Computed values

We ran HSE06 ΔSCF on an added Al atom (bonded to 4 O at 1.75 to 1.82 Å; 3.3 Å into the amorphous In2O3 from the interface) at Al on In's site with added H (charge +3; 4.1 Å into the amorphous In2O3 from the interface) in a stack of a-HfO2 on a-In2O3 (remark: atoms' shifts narrowly missed their lab check; one small model of the interface; includes a wider rearrangement of the stack) and found that its XPS binding energy of Al 2p from the valence-band edge of amorphous In2O3, with single-line calibration to experiment is 71.29 eV.
We ran r²SCAN+rVV10 on the reaction Si-N + HBr → Si-Br + H-N of one molecule with one Si-N bond in a-Si4O5N2 (at one 1.62 Å bond picked for a low transition state, with the attacked Si bonded to 4 N, and the leaving N to 2 Si at an angle of 142° to the bond) (remark: a learned potential made the glass; the highest of 2 saddles; the attacked bond doesn't fully break) and found that its ZPE(TS) − ZPE(free gas) − ZPE(empty glass) is 0.04 eV.
When a regular Zn–O bond near the a-Al2O3/ZnO(11-20) interface (0.1 Å into the ZnO from interface 1, total charge 0, reaction: Zn-O + H2 → Zn-H + H-O) is calculated with r²SCAN + harmonic transition-state theory (remark: one path at one site in one model; only H's modes are counted, with one too many at the saddle; no tunnelling; not checked against measurements), the KIE (kH/kD) of the reverse reaction at 125 °C is 0.9 and the KIE (kH/kD) of the reverse reaction at 400 °C is 0.9.
When Co on Sn's site in rutile SnO2 in P42/mnm (charge +1, spin 1, about C2v symmetry, nucleus: Sn with 6 O at 2.04 to 2.13 Å, 3.58 Å from the atom with the most spin, mean of 2 alike) is calculated with DD-PBE0 on HSE06 geometries (remark: the ground state is unsure; the isotropic part lacks core polarization), the a_iso(¹¹⁹Sn) is -7.32 MHz and the A_dip(¹¹⁹Sn) (A∥ = A_iso + 2A_dip) is 0.67 MHz.
When Zn2SnO4 (P4122) with H on 3.12% of the O sites (1.5×10²¹ cm⁻³) (periodic array of neutral dopants, site beside 3 Zn and 1 Sn, at the undoped r2SCAN lattice, site symmetry 1, no spin-orbit coupling) is calculated with TASK on r²SCAN geometries (remark: not checked against measurements), the computed undoped host band gap is 2.892 eV.
When the etch step *NiI + *I → NiI2(g) (the Ni is an adatom, and takes I from the terrace) on Ni(111) with 1.2 I/nm² on the terrace (0.83 nm² cell) is calculated with transition-state theory on rev-vdW-DF2//r²SCAN+rVV10 (remark: not checked against measurements; the products lie above the transition state), the lg(k/s⁻¹) for passage over the barrier at 25 °C is 10.4, the lg(k/s⁻¹) for passage over the barrier at 250 °C is 11.3 and the lg(k/s⁻¹) for passage over the barrier at 600 °C is 11.8.
We ran optB88-vdW//rev-vdW-DF2 on SiH2I2* dissociation to SiH2I* and I* on the Co/Si-terminated CoSi(100) surface at a preadsorbed Co coverage of 20.5 nm⁻² (1.17 nm² cell) (remark: the same calculation in rev-vdW-DF2 missed its lab check on clean surfaces' barriers; an adsorbed state may be short-lived; it may split as it lands; further bonds break past the saddle) and found that its intrinsic activation energy of the surface step, from the adsorbed reactant is 0.10 eV.
We ran r²SCAN on an In atom (bonded to 5 O; 2.79 Å from the defect) at interstitial H (charge +1; as a hydroxyl; nearest metals Zn at 2.4 Å, Zn at 2.5 Å, In at 2.5 Å, Ga at 2.7 Å and In at 2.7 Å) in amorphous In-Ga-Zn oxide (In:Ga:Zn = 2:1:3) (remark: not checked against measurements; a learned potential made the glass; includes a lasting rearrangement of the glass; without the cell's charged background, about 0.2 eV higher per unit of positive charge; with the core hole its sign may differ) and found that its ΔEB(In 1s, initial state) with respect to the pristine-film In average is 0.23 eV and its initial-state ΔBE(In 1s) vs. the same atom without the defect is 0.12 eV.